Simulation summary

According to r2SCAN, As-substituted Si3Ge (P-4m2, 0.521% of Si atoms replaced, dopant density 1.9×10²⁰ cm⁻³) (ordered (non-random) alloy, ordered array of neutral dopants, site adjacent to 2 Si and 2 Ge atoms, undoped-host r2SCAN cell, site point group C2v, SOC off) (remark: the same calculation in HSE06 missed its lab check; another form is close in energy, and other methods may prefer it) has a m*_opt ∥ c (undoped host, rigid bands, same n) of 0.311 m_0 and a conductivity effective mass perpendicular to c (pristine host, rigid-band model, same electron density) of 0.581 m_0.
According to PBEsol (partly with r2SCAN force constants) + T-matrix and Boltzmann transport, Zr on Mg's site in MgO (Fm-3m) (charge +1, 1 unpaired electron, no free-carrier scattering) (remark: the same calculation in r2SCAN missed its lab check on dopants that give free carriers; the defect's scattering is probably a little low; leaves out scattering by the defect's spin or reorientation; sensitive to a small gap between the defect's levels) has a lattice thermal conductivity (LTC) with 1 × 10^17 defects/cm^3 at T = 300 K of 54.2 W m-1 K-1, a κ_ph (T = 300 K, n_def = 1 × 10¹⁸ cm⁻³) of 53.9 W m-1 K-1, a lattice thermal conductivity (LTC) with 1 × 10^19 defects/cm^3 at T = 300 K of 51.3 W m-1 K-1, a lattice thermal conductivity at 300 K for a defect concentration of 1 × 10²⁰ cm⁻³ of 38.4 W m-1 K-1 and a 300 K lattice thermal conductivity at a defect density of 1E21 cm-3 of 17.4 W m-1 K-1.
According to r2SCAN+rVV10, monolayer SnS2 on a polar monolayer of CuBiP2S6 (√3×√3 on 1×1 cells, rotated by 30°, the polar layer strained to fit, the polar layer's dipole away from SnS2, which lies on its side without the Cu) (remark: not checked against measurements) has a valence band maximum of SnS2 relative to that of the polar layer of -0.690 eV, a top of the SnS2 valence band referred to the vacuum level under the polar layer of -6.790 eV, a CBM offset ΔE_CBM of SnS2 referenced to the polar layer of -1.026 eV and a conduction band edge E_c of SnS2 with respect to the vacuum level beneath the polar layer of -4.819 eV.
At the HSE06 on r2SCAN+rVV10 geometries level, Sr-Ti co-doped wurtzite GaN with 4.17% Sr and 4.17% Ti on the cation sites (stress-free, one Ga44Sr2Ti2N48 SQS, homogeneous ferroelectric reversal along the path through the layered-hexagonal nonpolar reference) (remark: not checked against measurements) shows a polarization switching barrier of 444.3 meV per formula unit.
According to LAK ΔSCF on r2SCAN geometries, an O atom (neighbours Ga at 1.81 Å (which has 4 O), Zn at 1.95 Å (4 O), Zn at 1.95 Å (4 O); 3.18 Å from the defect) at an O vacancy holding one H (charge +1; as H on metal; the missing O was bonded to 1 Ga and 3 Zn; nearest metals Zn at 1.7 Å, Zn at 2.1 Å, Zn at 2.2 Å, Ga at 3.0 Å and Zn at 3.4 Å) in non-crystalline Ga-Zn oxide of metal composition Ga:Zn = 1:5 (remark: not checked against measurements; a learned potential made the glass; without the cell's charged background, about 0.2 eV higher per unit of positive charge) has an O 1s chemical shift in binding energy, referenced to the average of all O sites in the defect-free film of -0.33 eV.
According to rev-vdW-DF2, PF3 adsorbed on Ni-terminated δ-Ni2Si(100) (axes b < a < c) precovered with 15.3 Si per nm² (1.05 nm² cell) (remark: this method missed its lab check on clean surfaces; it binds differently on the clean surface) has a change in adsorbate binding energy from the clean surface (positive = weakened, negative = strengthened) of 1.32 eV.
According to ωB97X-D3(BJ), the gas-phase proton-transfer reaction Zr(OH)3Cl + H2O → Zr(OH)4 + HCl has a new Zr–O bond length in the first product of 1.93 Å, a Zr–O Mayer bond order in the first product (new bond) of 0.88, a charge on Zr in the first product from Hirshfeld population analysis of 0.88 e, a r(H–Cl) for the bond formed in the second product of 1.28 Å and a Mayer bond order (MBO) of the newly formed H–Cl bond in the second product of 0.99.
At the r2SCAN+rVV10 level, the band of the antisymmetric deformation of CH3 bonded to N (4 modes per cell) at the reacting site after the step SiMe3(NMe2) → SiMe3* + NMe2* on bare beta-Ga2O3 (010) (A_cell = 1.4 nm²) (remark: such values missed their lab check in r2SCAN+rVV10; the product may have lower forms) shows a harmonic band position averaged over modes with intensities as weights of 1498 cm⁻¹ and a harmonic frequency of the deuterated isotopologue (D replacing H) of 1079 cm⁻¹.
At the HSE06 level, the Si-C pair (Si_{C}–C_{Si}) in 4H-SiC (P63mc) (ground-state configuration in each charge state) (remark: not checked against measurements) shows a minimum eigenvalue of the elastic dipole tensor P(q = +1), electron chemical potential at the VBM (positive for a defect that expands the host) of -1.1 eV, an elastic dipole P_mid (intermediate eigenvalue, positive for outward expansion of the crystal), charge +1, E_F = VBM of 5.6 eV and a most positive principal value of the elastic dipole tensor for charge state +1, Fermi level pinned at the VBM (positive for an expansive defect) of 10.4 eV.
At the r2SCAN+rVV10 level, the etch step (*Si)2(*SiCl)SiCl + ClF(g) → (*Si)2SiClF + *SiCl2 (ClF breaking the Si-Si dimer bond) on Si(100)-(2×1), with one Cl on each dimer atom (1.18 nm² cell) (remark: the molecule's second half may instead land elsewhere or escape) shows a Δμ_z per cell (surface with adsorbed products − initial surface, z pointing out of the surface) of 0.01 e Å.
According to r2SCAN+rVV10, a substrate-free cubic CeO2 film (Fm-3m fluorite phase, (111) orientation, 6 cation layers) (bare 1×2 slab) (remark: not checked against measurements) has a surface stress f_xx (x along the 7.67 Å cell edge, tensile > 0) of 3.59 N/m, a surface stress τ transverse to the 7.67 Å unit-cell edge (τ > 0 tensile) of 3.58 N/m and a shear surface stress along the 7.67 Å cell edge (absolute value) of 0.00 N/m.
At the r2SCAN on HSE06 geometries level, interstitial Ir in β-Si3N4 (P63/m) (charge 0, spin 1/2, about C1 symmetry, nucleus: N with 3 Si at 1.75 Å, 2.76 Å from the atom with the most spin) (remark: in a test radical the isotropic part was over 25% off the all-electron value) shows an isotropic ¹⁴N hfcc of 8.54 MHz and a dipolar hyperfine coupling T of ¹⁴N (A∥ = A_iso + 2T) of 2.02 MHz.